First-principles data

| compound | symmetry | method | electron effective mass m* [mₑ] |
|---|---|---|---|
| beta-NaS | P63/mmc | optB88-vdW | 0.45 |